Compound, Space group, Case, Method, Remark, Result
Mg₂AuAg (110) surface, "Fm3̄m, cubic", 18.5 Å film, HSE06, -, WF 4.12 eV
RuIr₂Cu₂Al₄ (100) surface, "I4̄m2, tetragonal", 4.0 Å film, HSE12s, doubtful, computed minimum direct band gap 0.230 eV
Ti₅VRh₆ (001) surface, "Immm, orthorhombic", 18.1 Å film, HSE06, -, mean density of states in a window of roughly ±0.2 eV centred on EF 0.465 states/eV per atom
Cs2K2CdAsP, R3m, -, SevenNet-l3i5 (machine-learned potential), -, arithmetic mean of the Voigt and Reuss shear moduli 5.36 GPa; isotropic Young's modulus in the Voigt–Reuss–Hill (VRH) scheme 14.19 GPa; highest zone-center phonon frequency of the computed cell 303.2 cm⁻¹; ΔH_mix relative to Cs₂K₂CdP₂ (R3̄m) and Cs₂K₂CdAs₂ (R3̄m) -3.156 meV per atom; ν_VRH 0.323; longitudinal acoustic velocity (polycrystalline average) 2.589 km s⁻¹